Computed values

SiO2(101) surface (α-cristobalite) bearing 4.9 OH/nm² as single silanols, reaction O-V(NMe2)3* + H2O → O-V(NMe2)2(OH)* + HNMe2 (co-reactant's ligand exchange; following O-H* + V(NMe2)4 → O-V(NMe2)3* + HNMe2; the grafted V is bonded to one O of the surface), cell cross-section 1.63 nm² parallel to the surface by ωB97M-V//r2SCAN+rVV10 with a CCSD(T) cluster correction (remark: not checked against measurements; the reference surface isn't in its lowest form; the reference surface relaxed to a lower form) → reactant adsorption energy (negative if bound) -0.54 eV, reaction energy with both reactants and products at infinite separation -0.05 eV, energy of the adsorbed products relative to the separated reactants, before desorption -0.85 eV, E_des of the gaseous product 0.80 eV
β-Si3N4(0001) with 6.0 F and 6.0 NH per nm², etch step (*N)SiF3 + CH3F(g) → *N(CH3) + SiF4(g) (CH3F breaking the last Si-N back bond; once the site has reacted with 2 HF), 1.50 nm² cell by HSE06-D3(BJ)//r2SCAN+rVV10 (remark: not checked against measurements) → E_ads of the reactant (negative if bound) -0.35 eV, E_rxn (non-interacting products minus non-interacting reactants) -0.70 eV, reaction energy before product desorption (relative to isolated reactants) -1.03 eV, desorption energy of the gas-phase product 0.33 eV